PBE0-D3(BJ)//ωB97X-D3(BJ) gives the gas-phase dissociative electron attachment e⁻ + HfF4(PMe3) → HfF4⁻ + PMe3 (remark: not checked against measurements) a thermochemical onset at 0 K of 0.54 eV. CCSD(T)//ωB97X-D3(BJ) predicts that dissociative ionization of gaseous GeH2F2 into GeH2F + F⁺ + 2 e⁻ by electron impact (remark: not checked against measurements) has a thermochemical onset at 0 K of 22.93 eV. r²SCAN-D4//ωB97X-D3(BJ) predicts that the gas-phase electron-impact dissociative ionization SrH + e⁻ → Sr⁺ + H + 2e⁻ (remark: not checked against measurements) has a thermochemical onset at 0 K of 7.44 eV. B2GP-PLYP-D3(BJ)//ωB97X-D3(BJ) predicts that dissociative electron attachment to gas-phase PbCl4 yielding Cl⁻ and PbCl3 (remark: not checked against measurements) has a thermochemical onset at 0 K of -1.06 eV. r²SCAN-D4//ωB97X-D3(BJ) gives the gas-phase ion-pair formation e⁻ + TaO(OMe) → Ta(OMe)⁺ + O⁻ + e⁻ (remark: not checked against measurements; a ground state's spin is unsure) a thermochemical onset at 0 K of 13.23 eV. ωB97M-V//ωB97X-D3(BJ) gives the gas-phase ion-pair formation e⁻ + GeMe(OMe)2 → GeMe(OMe)⁺ + OCH3⁻ + e⁻ (remark: not checked against measurements) a thermochemical onset at 0 K of 8.82 eV. B2GP-PLYP-D3(BJ)//ωB97X-D3(BJ) gives dissociative ionization of gaseous CuCl(OH2) into Cu(OH2) + Cl⁺ + 2 e⁻ by electron impact (remark: not checked against measurements) a thermochemical onset at 0 K of 17.60 eV. B2GP-PLYP-D3(BJ)//ωB97X-D3(BJ) gives the gas-phase DI channel e⁻ + HN3 → 2e⁻ + NNN⁺ + H (parent molecule: hydrazoic acid) (remark: this method's mean absolute error is over its lab check's limit; spin-contaminated) a thermochemical onset at 0 K of 15.03 eV. r²SCAN-D4//ωB97X-D3(BJ) gives dissociative ionization of gaseous GeH3(CF3) into GeH2(CF3) + H⁺ + 2 e⁻ by electron impact (remark: not checked against measurements) a thermochemical onset at 0 K of 17.11 eV. PBE0-D3(BJ)//ωB97X-D3(BJ) predicts that the reaction RhCl(CO)3(g) + e⁻ → RhCl(CO)2⁺(g) + CO(g) + 2e⁻ (remark: not checked against measurements) has a thermochemical onset at 0 K of 10.70 eV. PBE0-D3(BJ)//ωB97X-D3(BJ) predicts that the gas-phase dissociative electron attachment e⁻ + InMe2Et → InMeEt + CH3⁻ (remark: not checked against measurements) has a thermochemical onset at 0 K of 2.65 eV. B2GP-PLYP-D3(BJ)//ωB97X-D3(BJ) predicts that dissociative ionization of gaseous HNSi into SiN + H⁺ + 2 e⁻ by electron impact (parent molecule: iminosilylene) (remark: not checked against measurements) has a thermochemical onset at 0 K of 19.11 eV. CCSD(T)//ωB97X-D3(BJ) gives the gas-phase DI channel e⁻ + BH(OH2) → 2e⁻ + B(OH2)⁺ + H (remark: not checked against measurements; a structure keeps a stray imaginary mode; the neutral has a lower form) a thermochemical onset at 0 K of 9.73 eV. r²SCAN-D4//ωB97X-D3(BJ) gives the gas-phase ion-pair formation e⁻ + Nb(O)Me3 → NbMe3⁺ + O⁻ + e⁻ (remark: not checked against measurements) a thermochemical onset at 0 K of 12.95 eV. PBE0-D3(BJ)//ωB97X-D3(BJ) predicts that the reaction GaBr3(CO)(g) + e⁻ → GaBr3⁺(g) + CO(g) + 2e⁻ (remark: not checked against measurements) has a thermochemical onset at 0 K of 10.51 eV. ωB97M-V//ωB97X-D3(BJ) predicts that the gas-phase DI channel e⁻ + CHClBrI → 2e⁻ + CHClI⁺ + Br has a thermochemical onset at 0 K of 10.43 eV.